{"compound": "InP with 4×10¹³ cm⁻³ C at +0.6% strain", "method": "effective-mass theory with HSE06 parameters", "RMS radius [nm]": 2.78}